| Formula | Symmetry | Case | experiment | Theory | Computed smallest direct gap [eV] |
|---|---|---|---|---|---|
| Lu3GaO6 | Cmc21 | at 12 GPa | - | DFT-HSE06 | 5.459 |
| HfTiGe₂O₈ | Cmm2, #35 | at the lattice parameters of HfSnGe₂O₈ | - | vdW-DF-cx | 1.625 |
| PbHgS₂ | Pmc2₁, #26 | at the lattice parameters of CdHgS₂ | - | DFT-HSE06 | 1.482 |
| Cu₂CdSiS₄ | Pmn2₁, #31 | uniaxially strained by +1.5% along [010] | unstrained Cu2CdSiS4 (orthorhombic, Pmn21): band gap 2.45 eV | M05-2X | 5.060 |